Task: estimate the DFT-PBE result for FeCo6Pt7 (space group P4/mmm).
Answer: lattice constant a 2.700 Å, lattice constant c 26.14 Å, density 15.47 g/cm³, mean distance to the nearest neighbour 2.668 Å, shortest distance from Pt to its first shell of neighbours 2.664 Å and longest distance from Pt to its first shell of neighbours 2.700 Å

Task: estimate the DFT-r2SCAN result for Zn3CdMg2O6 (space group #47) ((001)-plane biaxial strain: -1.6%).
Answer: lattice constant a 3.006 Å, lattice constant b 4.316 Å, lattice constant c 9.324 Å, density 6.222 g/cm³, mean distance to the nearest neighbour 2.103 Å and shortest distance from O to its first shell of neighbours 2.072 Å